Simulation summary

* BP [P63/mmc], sheet, 3 layers: LDA electron affinity 5.3 eV
* alpha-quartz GeO₂(0001) slab, 9.6 Å thin film: PBE electron affinity 4.9 eV